Simulation summary

Q: What does r2SCAN give for a (001) slab of BiGdO4 [#14] (t_film = 7.7 Å)?
A: The surface energy is 1.2 J/m².

Task: estimate the PBEsol result for a (110) slab of PdCo4Sc5 [#123] (t_film = 6.5 Å).
Answer: surface energy 1.8 J/m²

Q: What does PBEsol give for Li7Mg5Ni4Ag2 [Cm]?
A: The density is 3.865 g/cm³, the mean distance to the nearest neighbour is 2.593 Å, the lattice constant a is 17.69 Å, the lattice constant b is 4.399 Å, the lattice constant c is 7.454 Å and the β of the conventional cell is 113.2 °.

Task: estimate the HSE06 result for platinum-site chromium (CrPt) in PtCuSr3O6 [#15] (1 of 4 replaced) (remark: not the ground state; doubtful).
Answer: calculated widest gap near the Fermi level 2.304 eV

Q: What does SevenNet-l3i5+D3(BJ) (machine-learned potential) give for PtNaRbC6N6 [#149]?
A: The formation energy is 0.0 eV per atom.

Q: What does HSE06 give for Al3PtIr14 [#65] (middle dopant pair)?
A: The density of states within about 0.4 eV of the Fermi level is 0.627 states/eV per atom.

Task: estimate the r2SCAN result for platinum-site palladium (PdPt) (site 3 of 5) in Pt5Co [#38] (1 of 30 replaced).
Answer: density of states within about 0.4 eV of the Fermi level 1.049 states/eV per atom, spin polarisation near the Fermi level -24.40 %, net spin moment of the cell 22.69 μB and largest spin moment on one atom 2.294 μB

Task: estimate the PET-OMAD-S (machine-learned potential) result for RhMoZr6 [#139].
Answer: formation energy -0.2 eV per atom

Q: What does HSE06 give for magnesium-site iron (FeMg) in calcium titanate-type Al2MgO4 (1 of 6 replaced)?
A: The calculated gap between filled and empty levels is 3.942 eV, the net spin moment of the cell is 4 μB and the largest spin moment on one atom is 3.670 μB.

Task: estimate the HSEsol result for the (010) surface of BaCuBiSe3 [P21/m] (10.4 Å film).
Answer: electron affinity 3.2 eV

Task: estimate the OFR2 result for Sc8PTe3S3 [#166].
Answer: density of states within about 0.4 eV of the Fermi level 0.517 states/eV per atom

Task: estimate the HSE06 result for AlPd2Ti2Sb [#122].
Answer: calculated band gap 0.9 eV

Task: estimate the r2SCAN result for SnCdAg2Te3Se [#8].
Answer: median energy of the optical transitions 3.029 eV

Q: What does vdW-DF3-opt2 give for a (100) slab of NiIr4 [#87] (t_film = 11.9 Å) (remark: doubtful: it includes the strain energy of another functional's geometry)?
A: The surface energy is 3.5 J/m².

Task: estimate the r2SCAN result for Hf3NbCN2 [Imm2].
Answer: density of states within about 0.2 eV of the Fermi level 0.415 states/eV per atom

Q: What does PET-OMat-S (machine-learned potential) give for a (11-20) slab of Ti2Zr2CN3 [#160] (t_film = 7.8 Å)?
A: The surface energy is 2.5 J/m².